According to r2SCAN, orthorhombic BaCd2O3 in #59 has a calculated density of 7.07 g/cc, a decomposition energy (negative if stable) of 18 meV atom⁻¹ and a cohesion energy of 3.89 eV atom⁻¹.